Computed values

Compound	Symmetry	System	Theory	Remark	Electron affinity χ [eV]	experimental value
Ba2BrInO3(100) surface	P4/nmm	10.6-Å-thick slab	LDA	-	3.57	-
CdMg2N2(110) surface	I4/mmm	8.8-Å-thick slab	LDA	-	4.02	-
t-hafnium dioxide(101) surface	-	8.8-Å-thick slab	HSE06	-	1.78	HfO2 (phase not stated): electron affinity = 2.5 eV
BiCuS3Sr(010) surface	P2_1/m	3.9-Å-thick slab	PBEsol	-	3.08	-
α-dilithium oxide(311) surface	-	5.5-Å-thick slab	LDA	-	1.65	-
ordered W0.5Mo0.5O3	Pm	atomically thin sheet, 1-layer-thick film	HSEsol	doubtful	6.88	-
At2Cd	R-3m	atomically thin sheet, 4-layer	r2SCAN+D3(BJ)	-	4.02	-
BaBi2O4	R-3m	atomically thin sheet, 1-layer-thick film	rVV10	-	1.98	-
Ca2MoO5(100) surface	C2	12.9-Å-thick slab	r2SCAN	-	2.74	-
Ga4HgP4Se(11-20) surface	R3m	7.8-Å-thick slab	optB88-vdW	-	4.06	-
scandium oxide chloride (ScOCl)	-	Br at the Cl position (Br(Cl)) in a sheet, substituted fraction x = 1/8	r2SCAN	-	3.89	-
scandium oxide bromide (ScOBr)	-	neutral O vacancy (V(O)) in a sheet, supercell of 24 atoms	LDA	-	4.45	-
Cd2HgO3(11-20) surface	R-3m	5.1-Å-thick slab	HISS+SOC	-	3.73	-
Ti2TeSe6	-	V substituting for Te in a sheet, 1 in 5	r2SCAN+D3(BJ)	-	5.55	-
F2O2Rb(010) surface	C2/m	8.8-Å-thick slab	PBEsol	-	5.28	-
rubidium aluminate (RbAlO2)	I-42d	(110) slab, 15.8-Å-thick slab	r2SCAN	-	1.26	-